## a-Si<sub>3</sub>N<sub>4</sub> surface at coverages of 4.3 nm⁻² for NH<sub>2</sub> and 4.3 nm⁻² for NH, etch step (*N)2(*NH)SiF + HF(g) + NH3(g) → (*N)2SiF2 + *NH2 + NH3(g) (HF breaking the Si-N back bond (to *NH), with NH3 as the proton's relay), at the Si that starts bonded to F at 1.61, N at 1.70, N at 1.78 and N at 1.82 Å, whose 1.70 Å bond breaks, 1.16 nm² cell
r2SCAN+rVV10 results
remark: this method missed its lab check on barriers; a barrierless path may exist; a higher saddle may lie on the way; its edge-sharing tetrahedra may be unusually reactive; one patch of a glass that a learned potential made; one site of one small amorphous model; other bonds change too; the saddle covers only a later part of the step; the saddle may be that of another motion; the surface is metastable, as it has a lower form
E<sub>act</sub> (measured from the beginning of the reaction pathway): 4.25 eV
energy of the transition state with respect to the infinitely separated reactants: 1.06 eV
overall energy barrier (largest increase from any state to a subsequent one, including desorption): 4.34 eV

## AlHI(ads) → AlH(ads) + I(ads) on Al-terminated NiAl(100)
RPBE//rev-vdW-DF2 results
remark: this method puts whole depositions too far uphill
ΔE<sub>r</sub> (each adsorbed species calculated separately): -0.40 eV

## isolated Al atom adsorbed on the basal plane of single-layer 1T-PtSe<sub>2</sub>
rev-vdW-DF2 results
remark: the same calculation in r2SCAN+rVV10 missed its lab check on barriers
adatom migration barrier for hopping in the most favorable direction: 0.297 eV

## bare Ge(100) in the p(2×2) buckled-dimer reconstruction, Zr atom (in C9H17N2Zr; bonded to 2 N and 5 C, and to Ge of the surface) of the adsorbed product of the step ZrCp(NMe2)3 → Zr(C5H5)(NMe2)2* + NMe2*, coverage 0.78 per nm²
r2SCAN on r2SCAN+rVV10 geometries results
remark: the product may have lower forms
ground-state partial charge on Zr from Bader analysis: 2.03 e

## bare, unpassivated (001) surface of the C54 polymorph of TiSi<sub>2</sub>, surface Si atom (bonded to 2 Si and 4 Ti, and to W of the adsorbate; 0.1 Å below the adsorbate-free surface's top heavy atom) beside reacted WCl5 (split into Cl4W (on Si and Ti) and Cl (on Ti)), coverage 0.64 per nm²
r2SCAN ΔSCF on r2SCAN+rVV10 geometries results
remark: its lab check passed, but had no case like this; the thin slab distorts; the surface is metastable, as it has a lower form; other products may be lower
Si 2p3/2 core-level binding energy (CLBE, Fermi-level reference, aligned to one measured peak): 99.25 eV
Si 2p3/2 CLS relative to the substrate component: 0.28 eV
Si 2p3/2 XPS shift due to initial-state effects, measured from the substrate's own peak: 0.24 eV
final-state term of ΔE<sub>B</sub>(Si 2p3/2) relative to the substrate peak: 0.04 eV

## Si(110), with one H on each top Si atom, reaction Si-H* + InMe3 → Si-InMe2* + CH4 (ligand exchange on a hydrogen-ended surface), 1.25 nm² cell
transition-state theory on r2SCAN+rVV10 results
remark: not checked against measurements
common logarithm of the rate coefficient in s⁻¹ for reaction from the adsorbed state at T = 300 °C: 2.0
common logarithm of the rate coefficient in s⁻¹ for reaction from the adsorbed state at T = 400 °C: 3.5

## Ag adatom on bare GaAs(110)
transition-state theory on r2SCAN+rVV10 results
remark: this method missed its lab check on barriers; a lower route may have been missed; the prefactor is assumed, and may be tenfold off
hopping rate per path in the easiest direction at 25 °C: 2.1e+08 s⁻¹
hopping rate per path in the easiest direction at 100 °C: 1.2e+09 s⁻¹
hopping rate per path in the easiest direction at 250 °C: 8.9e+09 s⁻¹
hopping rate per path in the easiest direction at 400 °C: 2.7e+10 s⁻¹

## CaF<sub>2</sub> (111) surface, reaction Ca* + 2 F* + pyridine(g) → Ca vacancy + CaF2(py)(g) (py = pyridine) at a top Ca atom (originally bonded to 7 F), 1.52 nm² cell
r2SCAN+rVV10 results
remark: not checked against measurements
net reaction energy per atom removed: 5.46 eV

## bare Ru(0001), N atom (bonded to 2 C and Ta; one of 2 alike) of intact adsorbed Ta(NMe2)5, coverage 0.99 per nm²
r2SCAN ΔSCF on r2SCAN+rVV10 geometries results
remark: not checked against measurements; at best metastable, as a reacted form is lower; the hole is probably overscreened in this small cell; a charge-transfer final state, so the main line may lie higher
core-level N 1s binding-energy shift (relative to N bonded to 2 C and Ta in gaseous Ta(NMe2)5, a mean over 5 such atoms, after adding the adsorbate-free surface's work function): -0.05 eV
final-state (screening) part of the N 1s shift (relative to N bonded to 2 C and Ta in gaseous Ta(NMe2)5, a mean over 5 such atoms, after adding the adsorbate-free surface's work function): -1.76 eV

## solid V(C8H11)2 (C8H11 has SMILES CC1(C)C=C[CH-]C=C1), molecular crystal, space group P21/c, 4 formula units per primitive cell
rev-vdW-DF2 results
ρ<sub>calc</sub>: 1.300 g cm⁻³
lattice repeat distance along the unique axis: 8.941 Å

## alpha-Al2O3 (R-3c), Cl on O's site next to Ga on Al's site, charge +2, spin 1/2, about C1 symmetry, nucleus: O with 3 Al at 1.87 to 2.04 Å and 1 Ga at 2.11 Å, 2.64 Å from the atom with the most spin
DD-PBE0 on HSE06 geometries results
remark: the sign means little, as η is near 1
¹⁷O quadrupole coupling constant: 2.00 MHz

## α-cristobalite SiO<sub>2</sub> (101) with a trimethylsiloxy grafting density of 2.4 nm⁻² and a surface OH density of 2.4 nm⁻², O atom (in CH2O; bonded to C, and to Si of the surface; accepting an H bond from O) of reacted HCHO (turned into C2H5O (with CH3 from the slab, on Si)), coverage 0.61 per nm²
r2SCAN on r2SCAN+rVV10 geometries results
remark: one of several forms of this termination; other products may be lower
ground-state partial charge on O from Bader analysis: -1.39 e
Bader charge of O with the core hole (hole charge included): -0.79 e
ΔN<sub>Bader</sub> of the adsorbate (core-hole state minus ground state, overestimates charge transfer): 0.39

## amorphous Ga-Zn oxide (Ga:Zn = 1:5), O atom (of a hydroxyl; neighbours Ga at 1.84 Å (which has 4 O), Zn at 2.03 Å (4 O); H at 0.987 Å; 0.99 Å from the defect) at interstitial H (charge +1; as a hydroxyl; nearest metals Zn at 2.3 Å, Zn at 2.4 Å, Zn at 2.4 Å, Ga at 2.6 Å and Zn at 3.1 Å)
r2SCAN meta-GGA results
remark: not checked against measurements; a learned potential made the glass; includes a lasting rearrangement of the glass; without the cell's charged background, about 0.2 eV higher per unit of positive charge; with the core hole its sign may differ
O 1s binding energy shift in the initial-state approximation, relative to the O mean in the pristine film: 0.36 eV
initial-state oxygen 1s core-electron binding energy minus that of the same atom without the defect: 1.19 eV

## inward boron diffusion at NbSi<sub>2</sub>(10-12) (Si-terminated), 1.0 B atoms/nm², from its most stable site up to 2.15 Å deep to that 2.15 to 4.3 Å deep
RPBE on rescaled rev-vdW-DF2 geometries results
remark: not checked against measurements; a lower minimum on the outer side makes the barrier from there higher; the saddle leads to a state with a displaced host atom; not the effective barrier, as the route passes a lower minimum that would trap the atom
saddle-point energy relative to the initial site, ZPE not included: 1.54 eV

## Al(dmap)I2 adsorbed on Al/Cu-terminated θ-CuAl2(101), dmap: 1-dimethylamino-2-propoxide
r2SCAN+rVV10//rev-vdW-DF2 results
remark: the same calculation in rev-vdW-DF2 missed its lab check on binding energies; some starts fell apart, so it may be short-lived
adsorption Gibbs free energy ΔG<sub>ads</sub>(T, p) at T = 200 °C and p = 10 Pa, harmonic approximation: -0.25 eV
adsorption Gibbs free energy ΔG<sub>ads</sub>(T, p) at T = 300 °C and p = 10 Pa, harmonic approximation: 0.05 eV
adsorption Gibbs free energy ΔG<sub>ads</sub>(T, p) at T = 400 °C and p = 10 Pa, harmonic approximation: 0.34 eV

## aqueous conversion of [Cu(C2H3O2)3(H2O)2]⁻ (square pyramidal, doublet, ligand bound by 3 carboxyl O) to [Cu(C2H3O2)3(H2O)]⁻ (square pyramidal, doublet, ligand bound by 4 carboxyl O), balanced by liquid water; ligand, in any protonation state: acetate
PBE0-D3(BJ)/SMD//B3LYP-D4 with no outer waters results
remark: not checked against measurements
Gibbs energy change under standard-state conditions at 25 °C: -1.3 kJ mol⁻¹